When an ordered monolayer of the silanetriol C4H12O3Si (O-H* + R-Si(OH)3 → O-Si(OH)2R* + H2O, R = butyl) on hydroxylated wurtzite ZnO(0001), with 5.6 bridging OH per nm² (3.7 molecules per nm², 2 per cell) is calculated with rev-vdW-DF2 (remark: this kind of calculation missed its lab check; the polar slab has an unscreened field; the silanes aren't cross-linked; protons moved, so the layer isn't quite the equation's product; includes a rearrangement of the surface), the d_SAM (top uncoated-surface atom to top adsorbate atom, excl. H) is 5.3 Å.